Computed values

Within r2SCAN meta-GGA, Rb$_{2}$PtH$_{6}$ (space group Fm$\bar{3}$m) is found to have an enthalpy of formation of -0.47 eV/atom.

Within DFT (PBE), YZrPd2 (space group Fm-3m) is found to have an enthalpy of formation of -0.68 eV/atom.

Y$_{2}$UOs$_{2}$ (space group P4/mbm) was studied in r2SCAN meta-GGA, where its mass per unit volume equals 11.90 g cm⁻³, its E$_{compound}$ − E$_{competing}$ phases equals 90 meV atom⁻¹, its atomisation energy per atom equals 6.25 eV/atom and its D(E$_{F}$) equals 0.84 per eV per atom.

Within r2SCAN meta-GGA, L12 HfPt3 (space group Pm-3m) is found to have a mass per unit volume of 19.72 g cm⁻³, an E$_{compound}$ − E$_{competing}$ phases of -143 meV atom⁻¹, an atomisation energy per atom of 7.00 eV/atom and a D(E$_{F}$) of 0.05 per eV per atom.